We ran r²SCAN ΔSCF on r²SCAN+rVV10 geometries on a surface Zr atom (bonded to 6 O, and to Cl of the adsorbate; 1.4 Å below the adsorbate-free surface's top heavy atom; one of 4 alike) beside intact adsorbed HfCl4 on clean monoclinic ZrO2(-111) slab (0.75 nm⁻² coverage) (remark: its lab check passed, but had no case like this; partly dissociated, with a bond stretched by over 18%; less sure for a transition metal in a compound) and found that its Zr 3d5/2 core-level shift with respect to the substrate line is 0.00 eV, its initial-state Zr 3d5/2 chemical shift referenced to the substrate signal is -0.01 eV and its final-state relaxation term in BE(Zr 3d5/2) − BE(substrate Zr 3d5/2) is 0.01 eV.